Relaxed structures from a DFT study of the reaction Ni(CO)4 → Ni(CO)3* + CO (neutral ligand's displacement) on β-Si3N4(0001) with 6.0 NH2 and 6.0 NH per nm²

They can include metastable forms and reference structures, such as a clean host or a free molecule. Learned potentials proposed many of the starting structures, and made any amorphous part.

A slab (C3H45N69NiO3Si45), relaxed in r2SCAN+rVV10 with the first 60 atoms held:
166
Lattice="13.1581 0 0 -6.5791 11.3953 0 0 0 27.5" pbc="T T F"
H 10.907 0.976 6
H 6.859 1.361 6
H 1.971 1.461 6
H 4.328 4.775 6
H 0.28 5.159 6
H 8.55 5.26 6
H -2.251 8.573 6
H 6.859 8.958 6
H 1.971 9.058 6
H 4.546 1.866 6.36
H -0.657 2.727 6.36
H 9.269 3.005 6.359
H -2.033 5.664 6.36
H 5.922 6.525 6.36
H 2.689 6.803 6.359
H 4.546 9.463 6.36
H -0.657 10.323 6.36
H -3.89 10.602 6.359
N 8.772 0 7.197
Si 10.487 0.212 7.197
Si 7.731 1.379 7.197
Si 1.52 2.207 7.197
N -0.203 2.392 7.197
N 4.609 2.426 7.197
N 8.752 2.779 7.197
N 2.193 3.798 7.197
Si 3.908 4.011 7.197
Si 1.152 5.177 7.197
Si 8.099 6.006 7.197
N -1.97 6.225 7.197
N 6.376 6.191 7.197
N 2.173 6.577 7.197
N -4.386 7.597 7.197
Si -2.672 7.809 7.197
Si 7.731 8.975 7.197
Si 1.52 9.804 7.197
N -0.203 9.989 7.197
N 4.609 10.023 7.197
N -4.406 10.375 7.197
N 4.386 0 8.649
N 10.985 1.02 8.649
N 1.97 1.372 8.649
N 6.783 1.406 8.649
Si 5.059 1.591 8.649
Si -1.152 2.42 8.649
Si 9.251 3.586 8.649
N -2.193 3.799 8.649
N 4.406 4.818 8.649
N 0.203 5.205 8.649
N 8.549 5.171 8.649
Si -1.52 5.389 8.649
Si 5.427 6.218 8.649
Si 2.672 7.384 8.649
N 4.386 7.597 8.649
N -2.173 8.617 8.649
N 1.97 8.969 8.649
N 6.782 9.003 8.649
Si 5.059 9.188 8.649
Si -1.152 10.017 8.649
Si -3.908 11.183 8.649
Si 10.494 0.2 10.105
Si 7.739 1.391 10.103
Si 1.504 2.21 10.101
N -0.221 2.391 10.095
N 4.62 2.415 10.093
N 8.762 2.791 10.095
N 2.192 3.8 10.129
Si 3.914 3.999 10.101
Si 1.157 5.189 10.103
Si 8.087 6.006 10.103
N -1.96 6.211 10.096
N 6.362 6.189 10.094
N 2.181 6.59 10.093
N -4.385 7.597 10.131
Si -2.664 7.797 10.102
Si 7.738 8.987 10.102
Si 1.506 9.804 10.101
N -0.218 9.987 10.093
N 4.613 10.007 10.099
N -4.4 10.39 10.092
N 2.193 11.393 10.136
Si 2.678 7.393 11.549
Si -1.174 10.014 11.547
Si -3.915 11.205 11.549
N 4.382 0.007 11.634
N 10.988 0.997 11.561
N 1.951 1.381 11.553
N 6.798 1.422 11.559
Si 5.078 1.59 11.554
Si -1.165 2.406 11.559
Si 9.247 3.603 11.558
N -2.192 3.799 11.65
N 4.413 4.797 11.556
N 0.218 5.229 11.561
N 8.53 5.174 11.557
Si -1.505 5.388 11.561
Si 5.421 6.2 11.555
N 4.392 7.593 11.645
N -2.165 8.601 11.556
N 1.948 8.965 11.564
N 6.796 9.018 11.555
Si 5.078 9.181 11.559
N -0.152 2.427 12.934
N 4.57 2.448 12.939
N 8.758 2.724 12.939
N 6.421 6.217 12.939
N -2.02 6.256 12.94
N 2.208 6.509 12.94
N 4.543 10.042 12.936
N -0.17 10.064 12.927
N -4.404 10.33 12.927
Si 10.479 0.228 13.035
Si 7.723 1.37 13.028
Si 1.54 2.208 13.021
Si 3.905 4.017 13.021
Si 1.15 5.155 13.022
Si 8.115 6.007 13.023
Si -2.69 7.829 13.02
Si 7.728 8.97 13.019
Si 1.521 9.829 13.002
N 2.199 3.796 13.178
N 8.766 7.598 13.177
N 2.194 11.393 13.197
H 4.156 1.816 13.624
H 9.513 2.685 13.624
H -0.496 3.096 13.623
H -2.441 5.625 13.623
H 3.001 6.39 13.578
H 6.069 6.88 13.628
H -3.658 10.294 13.62
H -0.491 10.785 13.576
H 4.35 9.434 13.726
H 1.731 7.855 14.113
N 10.932 1.137 14.419
N 6.73 1.286 14.437
N 2.103 1.379 14.426
N 4.327 4.928 14.419
N 0.154 5.11 14.428
N 8.68 5.181 14.429
N -2.266 8.747 14.417
N 6.744 8.933 14.427
H 11.906 1.365 14.546
H -0.534 5.839 14.548
N 1.754 8.829 14.457
H -1.31 9.044 14.527
H 1.787 0.433 14.577
H 6.067 2.032 14.594
H 8.368 4.231 14.573
H 5.293 5.159 14.593
H 6.166 9.727 14.658
H 0.867 8.947 14.941
H 10.484 0.897 15.29
H 7.23 1.053 15.285
H 2.064 1.92 15.279
H 3.845 4.684 15.272
H 0.636 4.91 15.293
H 8.622 5.716 15.284
H -2.677 8.448 15.289
H 7.163 8.537 15.255
C 4.372 7.776 16.177
Ni 2.879 8.724 16.219
O 5.293 7.14 16.44
C 3.069 10.376 16.803
O 9.756 0.021 17.282
C 1.796 7.785 17.265
O 1.176 7.162 18.002

A slab (C3H45N69NiO3Si45, net moment 2 μB), relaxed in r2SCAN+rVV10 with the first 60 atoms held:
166
Lattice="13.1581 0 0 -6.5791 11.3953 0 0 0 27.5" pbc="T T F"
H 10.907 0.976 6
H 6.859 1.361 6
H 1.971 1.461 6
H 4.328 4.775 6
H 0.28 5.159 6
H 8.55 5.26 6
H -2.251 8.573 6
H 6.859 8.958 6
H 1.971 9.058 6
H 4.546 1.866 6.36
H -0.657 2.727 6.36
H 9.269 3.005 6.359
H -2.033 5.664 6.36
H 5.922 6.525 6.36
H 2.689 6.803 6.359
H 4.546 9.463 6.36
H -0.657 10.323 6.36
H -3.89 10.602 6.359
N 8.772 0 7.197
Si 10.487 0.212 7.197
Si 7.731 1.379 7.197
Si 1.52 2.207 7.197
N -0.203 2.392 7.197
N 4.609 2.426 7.197
N 8.752 2.779 7.197
N 2.193 3.798 7.197
Si 3.908 4.011 7.197
Si 1.152 5.177 7.197
Si 8.099 6.006 7.197
N -1.97 6.225 7.197
N 6.376 6.191 7.197
N 2.173 6.577 7.197
N -4.386 7.597 7.197
Si -2.672 7.809 7.197
Si 7.731 8.975 7.197
Si 1.52 9.804 7.197
N -0.203 9.989 7.197
N 4.609 10.023 7.197
N -4.406 10.375 7.197
N 4.386 0 8.649
N 10.985 1.02 8.649
N 1.97 1.372 8.649
N 6.783 1.406 8.649
Si 5.059 1.591 8.649
Si -1.152 2.42 8.649
Si 9.251 3.586 8.649
N -2.193 3.799 8.649
N 4.406 4.818 8.649
N 0.203 5.205 8.649
N 8.549 5.171 8.649
Si -1.52 5.389 8.649
Si 5.427 6.218 8.649
Si 2.672 7.384 8.649
N 4.386 7.597 8.649
N -2.173 8.617 8.649
N 1.97 8.969 8.649
N 6.782 9.003 8.649
Si 5.059 9.188 8.649
Si -1.152 10.017 8.649
Si -3.908 11.183 8.649
N 8.772 -0.001 10.135
Si 10.494 0.201 10.104
Si 7.738 1.392 10.103
Si 1.505 2.21 10.101
N -0.22 2.391 10.094
N 4.621 2.415 10.093
N 8.76 2.793 10.095
N 2.193 3.8 10.128
Si 3.914 3.999 10.102
Si 1.157 5.188 10.102
Si 8.085 6.006 10.103
N -1.962 6.211 10.094
N 6.36 6.191 10.095
N 2.18 6.592 10.096
N -4.385 7.597 10.13
Si -2.665 7.796 10.101
Si 7.739 8.986 10.101
Si 1.508 9.805 10.1
N -0.217 9.986 10.093
N 4.614 10.008 10.098
N -4.399 10.389 10.092
Si -1.171 10.009 11.547
Si -3.913 11.204 11.549
N 4.385 0.003 11.636
N 10.986 1.002 11.558
N 1.954 1.381 11.552
N 6.798 1.419 11.56
Si 5.077 1.588 11.553
Si -1.163 2.408 11.557
Si 9.246 3.603 11.558
N -2.193 3.799 11.648
N 4.411 4.8 11.557
N 0.216 5.222 11.556
N 8.528 5.175 11.559
Si -1.505 5.386 11.558
Si 5.417 6.203 11.558
Si 2.672 7.393 11.556
N -2.166 8.599 11.555
N 1.955 8.972 11.564
N 6.796 9.016 11.555
Si 5.077 9.182 11.558
N 4.387 7.595 11.651
N -0.151 2.426 12.931
N 4.564 2.446 12.935
N 8.757 2.723 12.94
N 6.42 6.218 12.94
N -2.023 6.253 12.936
N 2.17 6.526 12.941
N -0.163 10.049 12.926
N 4.558 10.055 12.933
N -4.401 10.329 12.927
Si 10.485 0.236 13.034
Si 7.723 1.369 13.028
Si 1.542 2.211 13.019
Si 3.904 4.02 13.023
Si 1.141 5.154 13.022
Si 8.114 6.008 13.025
Si -2.688 7.826 13.018
Si 7.73 8.97 13.016
Si 1.528 9.83 12.997
N 2.199 3.801 13.178
N 8.767 7.599 13.178
N 2.198 11.394 13.204
H 4.145 1.815 13.618
H 9.516 2.678 13.62
H -0.487 3.106 13.613
H -2.445 5.622 13.618
H 2.913 6.484 13.641
H 6.057 6.864 13.639
H -3.655 10.295 13.621
H -0.497 10.747 13.592
H 4.377 9.45 13.729
H 1.406 7.952 14.292
N 10.929 1.156 14.414
N 6.725 1.289 14.436
N 2.104 1.383 14.426
N 4.357 4.898 14.435
N 0.133 5.079 14.416
N 8.677 5.181 14.431
N -2.252 8.737 14.42
N 6.752 8.938 14.436
H 11.904 1.391 14.529
H -0.563 5.799 14.543
N 1.789 8.88 14.496
H -1.28 8.973 14.545
H 1.786 0.437 14.577
H 6.049 2.028 14.567
H 8.372 4.228 14.565
H 5.338 5.074 14.595
H 6.187 9.747 14.655
H 1.162 9.313 15.174
H 10.511 0.88 15.289
H 7.233 1.104 15.291
H 2.061 1.927 15.277
H 3.889 4.609 15.283
H 0.607 4.866 15.282
H 8.601 5.711 15.288
H -2.675 8.426 15.283
H 7.228 8.602 15.262
Ni 3.315 8.281 15.899
C 2.375 6.76 16.365
C 4.853 7.496 16.38
C 3.67 9.979 16.463
O 5.799 6.952 16.743
O 2.01 5.885 17.03
O 3.793 10.899 17.154

A slab (C3H45N69NiO3Si45), relaxed in r2SCAN+rVV10 with the first 60 atoms held:
166
Lattice="13.1581 0 0 -6.5791 11.3953 0 0 0 27.5" pbc="T T F"
H 10.907 0.976 6
H 6.859 1.361 6
H 1.971 1.461 6
H 4.328 4.775 6
H 0.28 5.159 6
H 8.55 5.26 6
H -2.251 8.573 6
H 6.859 8.958 6
H 1.971 9.058 6
H 4.546 1.866 6.36
H -0.657 2.727 6.36
H 9.269 3.005 6.359
H -2.033 5.664 6.36
H 5.922 6.525 6.36
H 2.689 6.803 6.359
H 4.546 9.463 6.36
H -0.657 10.323 6.36
H -3.89 10.602 6.359
N 8.772 0 7.197
Si 10.487 0.212 7.197
Si 7.731 1.379 7.197
Si 1.52 2.207 7.197
N -0.203 2.392 7.197
N 4.609 2.426 7.197
N 8.752 2.779 7.197
N 2.193 3.798 7.197
Si 3.908 4.011 7.197
Si 1.152 5.177 7.197
Si 8.099 6.006 7.197
N -1.97 6.225 7.197
N 6.376 6.191 7.197
N 2.173 6.577 7.197
N -4.386 7.597 7.197
Si -2.672 7.809 7.197
Si 7.731 8.975 7.197
Si 1.52 9.804 7.197
N -0.203 9.989 7.197
N 4.609 10.023 7.197
N -4.406 10.375 7.197
N 4.386 0 8.649
N 10.985 1.02 8.649
N 1.97 1.372 8.649
N 6.783 1.406 8.649
Si 5.059 1.591 8.649
Si -1.152 2.42 8.649
Si 9.251 3.586 8.649
N -2.193 3.799 8.649
N 4.406 4.818 8.649
N 0.203 5.205 8.649
N 8.549 5.171 8.649
Si -1.52 5.389 8.649
Si 5.427 6.218 8.649
Si 2.672 7.384 8.649
N 4.386 7.597 8.649
N -2.173 8.617 8.649
N 1.97 8.969 8.649
N 6.782 9.003 8.649
Si 5.059 9.188 8.649
Si -1.152 10.017 8.649
Si -3.908 11.183 8.649
Si 10.492 0.201 10.104
Si 7.738 1.391 10.103
Si 1.504 2.209 10.102
N -0.221 2.392 10.097
N 4.617 2.414 10.093
N 8.763 2.79 10.095
N 2.192 3.8 10.129
Si 3.914 3.998 10.101
Si 1.158 5.188 10.103
Si 8.088 6.006 10.102
N -1.959 6.211 10.097
N 6.363 6.189 10.092
N 2.182 6.589 10.09
N -4.384 7.597 10.129
Si -2.663 7.797 10.103
Si 7.739 8.986 10.101
Si 1.504 9.803 10.1
N -0.22 9.988 10.096
N 4.614 10.008 10.099
N -4.401 10.39 10.093
N 2.191 11.392 10.131
Si 2.68 7.392 11.545
N 4.378 0.006 11.639
N 10.985 0.999 11.56
N 1.949 1.381 11.556
N 6.795 1.422 11.556
Si 5.075 1.589 11.553
Si -1.164 2.405 11.562
Si 9.249 3.601 11.557
N 4.417 4.795 11.555
N 0.221 5.232 11.563
N 8.533 5.173 11.555
Si -1.502 5.388 11.562
Si 5.423 6.2 11.553
N 4.394 7.594 11.642
N -2.165 8.6 11.558
N 1.943 8.962 11.563
N 6.796 9.012 11.555
Si 5.079 9.181 11.557
Si -1.175 10.014 11.551
Si -3.92 11.203 11.554
N -2.19 3.8 11.652
N -0.157 2.416 12.941
N 4.568 2.447 12.94
N 8.754 2.727 12.938
N 6.424 6.214 12.937
N -2.013 6.257 12.944
N 2.236 6.496 12.934
N 4.547 10.046 12.935
N -0.178 10.058 12.939
N -4.415 10.327 12.933
Si 10.472 0.229 13.03
Si 7.719 1.372 13.025
Si 1.538 2.207 13.025
Si 3.904 4.015 13.019
Si 1.153 5.159 13.024
Si 8.119 6.002 13.021
Si -2.685 7.829 13.023
Si 7.727 8.958 13.017
Si 1.513 9.832 13
N 8.766 0 13.175
N 2.198 3.796 13.179
N 8.771 7.592 13.175
H 3.048 6.329 13.536
H 4.151 1.814 13.622
H 9.504 2.687 13.627
H -0.506 3.073 13.638
H -2.433 5.625 13.625
H 6.076 6.881 13.623
H -3.667 10.292 13.625
H -0.489 10.792 13.579
H 4.387 9.444 13.735
H 2.148 7.934 14.139
N 10.896 1.129 14.434
N 6.723 1.285 14.427
N 2.109 1.383 14.429
N 4.332 4.936 14.417
N 0.161 5.116 14.431
N 8.683 5.178 14.428
N -2.274 8.747 14.422
N 1.786 8.841 14.45
N 6.733 8.899 14.428
H -0.529 5.844 14.549
H -1.337 9.094 14.545
H 1.787 0.442 14.596
H 11.872 1.315 14.609
H 6.053 2.022 14.588
H 8.372 4.23 14.582
H 5.308 5.139 14.576
H 0.84 8.581 14.725
H 6.204 9.726 14.658
H 10.426 0.821 15.275
H 7.192 1.018 15.281
H 2.095 1.933 15.277
H 3.861 4.677 15.273
H 0.651 4.929 15.296
H 8.654 5.718 15.281
H -2.705 8.474 15.292
H 7.212 8.571 15.257
Ni 2.558 9.235 16.337
C 4.206 9.833 16.492
O 5.239 10.216 16.824
C 2.487 7.598 17.022
C 1.453 10.426 17.038
O 2.486 6.545 17.477
O 0.799 11.219 17.55

A slab (C3H45N69NiO3Si45, net moment 2 μB), relaxed in r2SCAN+rVV10 with the first 60 atoms held:
166
Lattice="13.1581 0 0 -6.5791 11.3953 0 0 0 27.5" pbc="T T F"
H 10.907 0.976 6
H 6.859 1.361 6
H 1.971 1.461 6
H 4.328 4.775 6
H 0.28 5.159 6
H 8.55 5.26 6
H -2.251 8.573 6
H 6.859 8.958 6
H 1.971 9.058 6
H 4.546 1.866 6.36
H -0.657 2.727 6.36
H 9.269 3.005 6.359
H -2.033 5.664 6.36
H 5.922 6.525 6.36
H 2.689 6.803 6.359
H 4.546 9.463 6.36
H -0.657 10.323 6.36
H -3.89 10.602 6.359
N 8.772 0 7.197
Si 10.487 0.212 7.197
Si 7.731 1.379 7.197
Si 1.52 2.207 7.197
N -0.203 2.392 7.197
N 4.609 2.426 7.197
N 8.752 2.779 7.197
N 2.193 3.798 7.197
Si 3.908 4.011 7.197
Si 1.152 5.177 7.197
Si 8.099 6.006 7.197
N -1.97 6.225 7.197
N 6.376 6.191 7.197
N 2.173 6.577 7.197
N -4.386 7.597 7.197
Si -2.672 7.809 7.197
Si 7.731 8.975 7.197
Si 1.52 9.804 7.197
N -0.203 9.989 7.197
N 4.609 10.023 7.197
N -4.406 10.375 7.197
N 4.386 0 8.649
N 10.985 1.02 8.649
N 1.97 1.372 8.649
N 6.783 1.406 8.649
Si 5.059 1.591 8.649
Si -1.152 2.42 8.649
Si 9.251 3.586 8.649
N -2.193 3.799 8.649
N 4.406 4.818 8.649
N 0.203 5.205 8.649
N 8.549 5.171 8.649
Si -1.52 5.389 8.649
Si 5.427 6.218 8.649
Si 2.672 7.384 8.649
N 4.386 7.597 8.649
N -2.173 8.617 8.649
N 1.97 8.969 8.649
N 6.782 9.003 8.649
Si 5.059 9.188 8.649
Si -1.152 10.017 8.649
Si -3.908 11.183 8.649
Si 10.492 0.202 10.103
Si 7.738 1.392 10.103
Si 1.504 2.209 10.102
N -0.221 2.393 10.095
N 4.617 2.414 10.092
N 8.763 2.791 10.095
N 2.192 3.8 10.129
Si 3.913 3.998 10.101
Si 1.158 5.189 10.104
Si 8.087 6.006 10.102
N -1.959 6.212 10.096
N 6.362 6.189 10.093
N 2.181 6.592 10.095
N -4.384 7.597 10.129
Si -2.663 7.796 10.102
Si 7.739 8.986 10.101
Si 1.505 9.803 10.102
N -0.219 9.987 10.095
N 4.613 10.008 10.098
N -4.401 10.39 10.093
N 2.192 11.393 10.133
Si -1.176 10.012 11.548
N 4.379 0.005 11.635
N 10.987 1.001 11.558
N 1.949 1.381 11.556
N 6.795 1.424 11.556
Si 5.075 1.588 11.552
Si -1.163 2.407 11.559
Si 9.25 3.603 11.556
N -2.19 3.801 11.649
N 4.413 4.796 11.555
N 0.221 5.232 11.563
N 8.532 5.175 11.555
Si -1.502 5.389 11.561
Si 5.421 6.2 11.555
Si 2.677 7.394 11.553
N 4.391 7.593 11.644
N -2.165 8.599 11.557
N 1.945 8.966 11.569
N 6.795 9.013 11.554
Si 5.078 9.18 11.555
Si -3.919 11.204 11.553
N -0.156 2.423 12.938
N 4.562 2.444 12.935
N 8.757 2.729 12.938
N 6.424 6.217 12.935
N -2.016 6.256 12.942
N 4.549 10.048 12.93
N -0.176 10.06 12.934
N -4.41 10.326 12.93
Si 10.477 0.231 13.028
Si 7.719 1.377 13.026
Si 1.538 2.21 13.024
Si 3.905 4.015 13.021
Si 1.151 5.16 13.026
Si 8.118 6.004 13.021
N 2.213 6.516 12.951
Si -2.686 7.827 13.021
Si 7.728 8.96 13.016
Si 1.514 9.839 12.999
N 8.769 0.006 13.176
N 2.198 3.8 13.178
N 8.77 7.594 13.176
H 4.148 1.813 13.62
H 9.506 2.691 13.629
H -0.503 3.086 13.63
H -2.435 5.623 13.624
H 3.019 6.377 13.569
H 6.071 6.876 13.627
H -3.662 10.291 13.622
H -0.495 10.783 13.581
H 4.379 9.442 13.728
H 1.847 7.895 14.181
N 10.916 1.126 14.431
N 6.723 1.295 14.429
N 2.1 1.381 14.429
N 4.344 4.924 14.412
N 0.156 5.109 14.432
N 8.681 5.179 14.429
N -2.266 8.745 14.419
N 6.737 8.909 14.43
N 1.802 8.881 14.48
H -1.31 9.041 14.534
H 1.781 0.436 14.583
H 11.893 1.331 14.578
H 6.047 2.033 14.565
H 8.368 4.232 14.583
H 5.316 5.138 14.574
H -0.528 5.841 14.557
H 6.174 9.723 14.632
H 0.932 8.948 15.004
H 10.473 0.793 15.278
H 7.211 1.083 15.289
H 2.072 1.92 15.283
H 3.857 4.715 15.271
H 0.643 4.905 15.294
H 8.647 5.72 15.281
H -2.683 8.451 15.289
H 7.223 8.615 15.267
Ni 3.153 9.203 16.091
C 3.285 7.389 16.41
C 2.256 10.724 16.618
C 4.717 9.653 16.854
O 3.224 6.392 16.99
O 8.253 0.088 17.269
O 5.707 9.948 17.359

A slab (C3H45N69NiO3Si45), relaxed in r2SCAN+rVV10 with the first 60 atoms held:
166
Lattice="13.1581 0 0 -6.5791 11.3953 0 0 0 27.5" pbc="T T F"
H 10.907 0.976 6
H 6.859 1.361 6
H 1.971 1.461 6
H 4.328 4.775 6
H 0.28 5.159 6
H 8.55 5.26 6
H -2.251 8.573 6
H 6.859 8.958 6
H 1.971 9.058 6
H 4.546 1.866 6.36
H -0.657 2.727 6.36
H 9.268 3.005 6.359
H -2.033 5.664 6.36
H 5.922 6.525 6.36
H 2.69 6.803 6.359
H 4.546 9.463 6.36
H -0.657 10.323 6.36
H -3.89 10.602 6.359
N 8.772 0 7.197
Si 10.487 0.212 7.197
Si 7.731 1.378 7.197
Si 1.52 2.207 7.197
N -0.203 2.392 7.197
N 4.609 2.426 7.197
N 8.752 2.779 7.197
N 2.193 3.798 7.197
Si 3.908 4.011 7.197
Si 1.152 5.177 7.197
Si 8.099 6.006 7.197
N -1.97 6.225 7.197
N 6.376 6.19 7.197
N 2.173 6.577 7.197
N -4.386 7.597 7.197
Si -2.672 7.809 7.197
Si 7.731 8.975 7.197
Si 1.52 9.804 7.197
N -0.203 9.989 7.197
N 4.609 10.023 7.197
N -4.406 10.375 7.197
N 4.386 0 8.649
N 10.985 1.02 8.649
N 1.97 1.372 8.649
N 6.782 1.406 8.649
Si 5.059 1.591 8.649
Si -1.152 2.42 8.649
Si 9.251 3.586 8.649
N -2.193 3.798 8.649
N 4.406 4.818 8.649
N 0.203 5.205 8.649
N 8.549 5.171 8.649
Si -1.52 5.39 8.649
Si 5.427 6.218 8.649
Si 2.672 7.384 8.649
N 4.386 7.597 8.649
N -2.173 8.617 8.649
N 1.97 8.969 8.649
N 6.782 9.003 8.649
Si 5.059 9.188 8.649
Si -1.152 10.017 8.649
Si -3.908 11.183 8.649
Si 10.494 0.2 10.105
Si 7.739 1.391 10.104
Si 1.504 2.21 10.101
N -0.221 2.391 10.096
N 4.619 2.415 10.093
N 8.762 2.791 10.095
N 2.192 3.8 10.129
Si 3.913 3.999 10.102
Si 1.157 5.189 10.103
Si 8.087 6.007 10.103
N -1.961 6.212 10.096
N 6.361 6.189 10.094
N 2.181 6.59 10.094
N -4.385 7.598 10.13
Si -2.664 7.797 10.102
Si 7.738 8.987 10.102
Si 1.506 9.804 10.101
N -0.218 9.987 10.093
N 4.613 10.007 10.099
N -4.4 10.39 10.092
N 2.192 11.393 10.136
Si 2.678 7.393 11.549
Si -1.173 10.013 11.547
Si -3.915 11.205 11.55
N 4.382 0.007 11.635
N 10.988 0.997 11.562
N 1.952 1.381 11.553
N 6.798 1.422 11.559
Si 5.078 1.59 11.554
Si -1.165 2.406 11.559
Si 9.247 3.603 11.558
N -2.192 3.799 11.65
N 4.412 4.797 11.556
N 0.218 5.228 11.561
N 8.529 5.175 11.558
Si -1.505 5.388 11.561
Si 5.42 6.2 11.556
N 4.391 7.593 11.646
N -2.165 8.601 11.556
N 1.948 8.966 11.565
N 6.796 9.019 11.556
Si 5.078 9.181 11.559
N -0.153 2.427 12.934
N 4.57 2.448 12.94
N 8.757 2.725 12.94
N 6.42 6.216 12.94
N -2.02 6.256 12.941
N 2.206 6.51 12.941
N 4.543 10.043 12.936
N -0.169 10.063 12.928
N -4.404 10.33 12.927
Si 10.479 0.229 13.036
Si 7.723 1.37 13.028
Si 1.54 2.208 13.021
Si 3.904 4.017 13.021
Si 1.149 5.154 13.022
Si 8.115 6.007 13.024
Si -2.69 7.829 13.02
Si 7.728 8.97 13.019
Si 1.522 9.829 13.002
N 8.772 -0.001 13.198
N 2.198 3.796 13.178
N 8.766 7.598 13.177
H 4.156 1.816 13.625
H 9.512 2.686 13.624
H -0.496 3.095 13.623
H -2.44 5.625 13.623
H 2.997 6.394 13.581
H 6.069 6.88 13.629
H -3.657 10.294 13.621
H -0.491 10.782 13.578
H 4.348 9.434 13.726
H 1.716 7.859 14.121
N 10.931 1.138 14.42
N 6.73 1.288 14.438
N 2.102 1.379 14.427
N 4.327 4.928 14.419
N 0.154 5.108 14.428
N 8.68 5.181 14.43
N -2.265 8.747 14.417
N 6.744 8.933 14.427
H 11.905 1.364 14.549
N 1.758 8.833 14.459
H -1.307 9.037 14.529
H 1.786 0.432 14.577
H 6.068 2.033 14.596
H 8.367 4.232 14.573
H 5.293 5.156 14.593
H -0.534 5.838 14.551
H 6.166 9.727 14.657
H 0.88 8.97 14.954
H 10.483 0.894 15.29
H 7.23 1.053 15.285
H 2.064 1.92 15.279
H 3.845 4.682 15.272
H 0.634 4.904 15.293
H 8.621 5.717 15.285
H -2.677 8.446 15.289
H 7.165 8.539 15.255
C 4.39 7.755 16.171
Ni 2.898 8.704 16.212
O 5.31 7.118 16.435
C 3.103 10.35 16.809
C 1.814 7.756 17.249
O 3.225 11.383 17.3
O 1.198 7.127 17.984

A slab (C3H45N69NiO3Si45, net moment 2 μB), relaxed in r2SCAN+rVV10 with the first 60 atoms held:
166
Lattice="13.1581 0 0 -6.5791 11.3953 0 0 0 27.5" pbc="T T F"
H 10.907 0.976 6
H 6.859 1.361 6
H 1.971 1.461 6
H 4.328 4.775 6
H 0.28 5.159 6
H 8.55 5.26 6
H -2.251 8.573 6
H 6.859 8.958 6
H 1.971 9.058 6
H 4.546 1.866 6.36
H -0.657 2.727 6.36
H 9.268 3.005 6.359
H -2.033 5.664 6.36
H 5.922 6.525 6.36
H 2.69 6.803 6.359
H 4.546 9.463 6.36
H -0.657 10.323 6.36
H -3.89 10.602 6.359
N 8.772 0 7.197
Si 10.487 0.212 7.197
Si 7.731 1.378 7.197
Si 1.52 2.207 7.197
N -0.203 2.392 7.197
N 4.609 2.426 7.197
N 8.752 2.779 7.197
N 2.193 3.798 7.197
Si 3.908 4.011 7.197
Si 1.152 5.177 7.197
Si 8.099 6.006 7.197
N -1.97 6.225 7.197
N 6.376 6.19 7.197
N 2.173 6.577 7.197
N -4.386 7.597 7.197
Si -2.672 7.809 7.197
Si 7.731 8.975 7.197
Si 1.52 9.804 7.197
N -0.203 9.989 7.197
N 4.609 10.023 7.197
N -4.406 10.375 7.197
N 4.386 0 8.649
N 10.985 1.02 8.649
N 1.97 1.372 8.649
N 6.782 1.406 8.649
Si 5.059 1.591 8.649
Si -1.152 2.42 8.649
Si 9.251 3.586 8.649
N -2.193 3.798 8.649
N 4.406 4.818 8.649
N 0.203 5.205 8.649
N 8.549 5.171 8.649
Si -1.52 5.39 8.649
Si 5.427 6.218 8.649
Si 2.672 7.384 8.649
N 4.386 7.597 8.649
N -2.173 8.617 8.649
N 1.97 8.969 8.649
N 6.782 9.003 8.649
Si 5.059 9.188 8.649
Si -1.152 10.017 8.649
Si -3.908 11.183 8.649
N 8.772 -0.001 10.136
Si 10.494 0.202 10.104
Si 7.738 1.392 10.104
Si 1.505 2.21 10.101
N -0.22 2.391 10.094
N 4.62 2.415 10.093
N 8.76 2.793 10.095
N 2.192 3.8 10.128
Si 3.914 3.999 10.103
Si 1.157 5.189 10.103
Si 8.085 6.006 10.104
N -1.962 6.211 10.095
N 6.36 6.191 10.096
N 2.18 6.592 10.096
N -4.385 7.597 10.13
Si -2.665 7.796 10.102
Si 7.738 8.986 10.102
Si 1.507 9.805 10.1
N -0.217 9.986 10.093
N 4.613 10.008 10.098
N -4.4 10.389 10.092
Si -1.171 10.009 11.547
Si -3.913 11.204 11.55
N 4.385 0.003 11.636
N 10.986 1.002 11.558
N 1.954 1.38 11.553
N 6.798 1.419 11.56
Si 5.077 1.588 11.554
Si -1.164 2.408 11.557
Si 9.246 3.603 11.558
N -2.193 3.799 11.648
N 4.411 4.8 11.557
N 0.216 5.222 11.556
N 8.528 5.175 11.559
Si -1.505 5.386 11.558
Si 5.417 6.203 11.559
Si 2.672 7.393 11.557
N -2.166 8.599 11.556
N 1.955 8.972 11.565
N 6.796 9.016 11.555
Si 5.077 9.182 11.558
N 4.387 7.595 11.652
N -0.151 2.426 12.931
N 4.564 2.446 12.935
N 8.757 2.723 12.94
N 6.42 6.218 12.94
N -2.023 6.254 12.937
N 2.17 6.526 12.942
N -0.163 10.049 12.926
N 4.558 10.055 12.933
N -4.401 10.329 12.928
Si 10.484 0.236 13.034
Si 7.723 1.369 13.028
Si 1.542 2.211 13.019
Si 3.904 4.02 13.023
Si 1.142 5.155 13.022
Si 8.114 6.008 13.025
Si -2.688 7.827 13.019
Si 7.729 8.969 13.016
Si 1.528 9.83 12.998
N 2.198 3.801 13.177
N 8.767 7.599 13.178
N 2.197 11.394 13.204
H 4.145 1.815 13.619
H 9.516 2.678 13.621
H -0.487 3.106 13.614
H -2.444 5.622 13.619
H 2.913 6.485 13.642
H 6.057 6.864 13.639
H -3.655 10.295 13.621
H -0.497 10.747 13.593
H 4.376 9.45 13.729
H 1.406 7.953 14.294
N 10.929 1.156 14.414
N 6.725 1.289 14.436
N 2.104 1.384 14.426
N 4.356 4.899 14.434
N 0.134 5.079 14.417
N 8.677 5.181 14.431
N -2.253 8.738 14.42
N 6.751 8.937 14.437
H 11.903 1.39 14.53
H -0.561 5.799 14.544
N 1.789 8.881 14.496
H -1.281 8.973 14.546
H 1.786 0.438 14.578
H 6.049 2.028 14.568
H 8.372 4.228 14.565
H 5.337 5.075 14.595
H 6.186 9.745 14.655
H 1.163 9.314 15.175
H 10.51 0.88 15.289
H 7.233 1.104 15.291
H 2.06 1.927 15.278
H 3.888 4.611 15.283
H 0.609 4.867 15.283
H 8.601 5.711 15.289
H -2.676 8.427 15.283
H 7.226 8.6 15.262
Ni 3.313 8.28 15.906
C 2.364 6.766 16.377
C 4.849 7.493 16.39
C 3.669 9.98 16.467
O 5.796 6.949 16.751
O 2 5.893 17.046
O 3.792 10.9 17.158
